Computed values

Task: estimate the HSE06 ΔSCF on r²SCAN+rVV10 geometries result for an F atom (bonded to Si of the surface) of reacted SiF4 (split into F3Si (on N) and F (on Si)) on amorphous Si3N4 with 4.3 NH2 and 4.3 NH per nm² (coverage 0.86 per nm²) (remark: its lab check passed, but had no case like this; one small patch, and a learned potential made the glass; the surface is metastable, as it has a lower form; other products may be lower).
Answer: core-level F 1s binding energy (from the vacuum level of the adsorbate-free surface, calibrated to one measured line) 689.74 eV

Task: estimate the r²SCAN ΔSCF on r²SCAN+rVV10 geometries result for a surface F atom (bonded to 3 Zn; 3.2 Å below the adsorbate-free surface's top heavy atom) beside reacted HCOOH (split into CHO2 (on Zn) and H (on O)) on fluorinated wurtzite ZnO(10-10), with 11.9 F per nm² (coverage = 0.75/nm2) (remark: its lab check passed, but had no case like this; the surface is metastable, as it has a lower form; other products may be lower).
Answer: core-level F 1s binding energy (from the vacuum level of the adsorbate-free surface, calibrated to one measured line) 691.35 eV

Q: What does PBEsol ΔSCF on r²SCAN+rVV10 geometries give for an F atom (in C5H2F5O2; bonded to C, and to Ti of the surface) of reacted hexafluoroacetylacetone (enol) (split into C5H2F5O2 (on Ti) and F (on Ti)) on clean (100) surface of TiN (coverage = 0.86/nm2) (remark: its lab check passed, but had no case like this; other products may be lower)?
A: The core-level F 1s binding energy (from the Fermi level, calibrated to one measured line) is 687.84 eV.

Task: estimate the PBEsol ΔSCF on r²SCAN+rVV10 geometries result for an F atom (in F3S; bonded to S; one of 3 alike) of reacted SF6 (split into F3S (on Ni) and 3 × F (on Si)) on clean (010)-oriented NiSi surface (Pnma convention, b shorter than a and c) (coverage = 0.89/nm2) (remark: its lab check passed, but had no case like this; the thin slab distorts; the surface is metastable, as it has a lower form; other products may be lower).
Answer: core-level F 1s binding energy (from the Fermi level, calibrated to one measured line) 686.44 eV

Q: What does HSE06 ΔSCF on r²SCAN+rVV10 geometries give for an F atom (bonded to Mo, and to Al of the surface) of intact adsorbed MoF6 on amorphous Al2O3 surface at a coverage of 7.2 F atoms per nm² (coverage = 0.90/nm2) (remark: its lab check passed, but had no case like this; one small patch, and a learned potential made the glass; the surface is metastable, as it has a lower form; at best metastable, as a reacted form is lower; less sure, as electrons probably drifted into a level that the hole pulls down)?
A: The core-level F 1s binding energy (from the vacuum level of the adsorbate-free surface, calibrated to one measured line) is 693.91 eV.

Q: What does r²SCAN ΔSCF on r²SCAN+rVV10 geometries give for an F atom (in CF; bonded to C) of reacted CF2 (split into CF (on Ga and O) and F (on Ga and Zn)) on clean a-InGaZnO4 slab (coverage = 0.86/nm2) (remark: its lab check passed, but had no case like this; one small patch, and a learned potential made the glass; other products may be lower; less sure, as electrons probably drifted into a level that the hole pulls down)?
A: The core-level F 1s binding energy (from the vacuum level of the adsorbate-free surface, calibrated to one measured line) is 694.05 eV.

Q: What does RPBE ΔSCF on r²SCAN+rVV10 geometries give for an F atom (bonded to Mo, and to Mo of the surface; F-Mo 1.96 Å, F-surface Mo 2.23 Å; one of 2 alike) of intact adsorbed MoF6 on pristine Mo(110) (coverage = 0.89/nm2) (remark: its lab check passed, but had no case like this; at best metastable, as a reacted form is lower)?
A: The core-level F 1s binding energy (from the Fermi level, calibrated to one measured line) is 684.89 eV.

Q: What does PBEsol ΔSCF on r²SCAN+rVV10 geometries give for an F atom (bonded to C, and to Ru of the surface; F-C 1.48 Å, F-surface Ru 2.24 Å) of intact adsorbed hexafluorobutadiene on bare Ru(0001) (coverage 0.99 per nm²) (remark: its lab check passed, but had no case like this)?
A: The core-level F 1s binding energy (from the Fermi level, calibrated to one measured line) is 685.23 eV.